DFT results

compound & space group & system & theory & remark & result \\
\hline
Dy2O2Se & P-3m1 & - & HSEsol & - & magnetic moment per atom 2.00 μB per atom \\
Ti3NbAl12 & Im-3m & - & LAK & doubtful: it includes the strain energy of another functional's geometry & enthalpy of formation -0.39 eV/atom \\
Cs2AuBi & Cmcm & +3% biaxial strain in the (100) plane & GAM & - & theoretical minimum vertical band gap 0.457 eV \\
Mg2LiAlTe4 & I-42m & - & optPBE-vdW & - & theoretical E_gap 2.41 eV \\
Ru2Rh2Co & R3m & - & PBEsol+DMFT & - & highest long-lived on-site d-electron moment in the paramagnetic (PM) phase 0.691 Bohr magnetons; maximum short-time (τ = 0) d-shell moment 1.628 Bohr magnetons; mass enhancement m*/m 1.528 \\
nickel(II) orthosilicate spinel & - & -1.5% uniaxial strain along [111], other dimensions held & PBEsol & doubtful & hole effective mass mh* harmonically averaged over directions 1.454 m0 \\
Cr3NbTi2N6 & P3m1 & - & HSE06 & doubtful & largest local spin magnetic moment μ_spin 2.716 Bohr magnetons \\
NaAgGaAlO4 & I-4 & I-4 order with 100% unlike pairs & PBEsol & - & atomic volume 12.8 Å3/atom \\
TaAgCu & P4/nmm & -0.5% uniaxial strain along [100] & PET-OMat-S (machine-learned potential) & - & atomic volume 16.0 Å3/atom \\
CuBaOH & P4/nmm & - & MACE-MPA-0 (machine-learned potential) & without LO-TO splitting & highest-frequency Γ mode without LO–TO splitting 734 1/cm \\
In4N2PAs & Pm & - & r2SCAN & - & density ρ 5.984 g/cm³; average nearest-neighbor distance 2.273 Å \\
dibarium trisilicate & P21 & - & GW (G0W0@PBEsol) & - & theoretical minimum vertical band gap 6.726 eV \\